rev-vdW-DF2 predicts that trigonal ZrWMo₄N₆ (P3m1, No. 156) has a calculated bandgap energy of 0.0 eV.

r²SCAN predicts that monoclinic W₃ZrSi₅ (Cm, No. 8) has a ρ_calc of 9.650 g/cc, an average nearest-neighbour interatomic distance of 2.566 Å, a lattice parameter a of 9.005 Å, a cell length b of 3.313 Å, a c-axis lattice parameter of 9.384 Å and a lattice parameter β (conventional cell) of 105.7 °.

HSE03 gives a freestanding sheet of PbHgSe₂ (biaxial strain ε_∥ = -1.5%) (remark: doubtful) a CBM depth below vacuum of 5.1 eV.

GGA-PBE predicts that a freestanding sheet of PdTaNbS₆ has an electronic density of states near the Fermi level (within about 0.2 eV) of 0.161 states/eV per atom.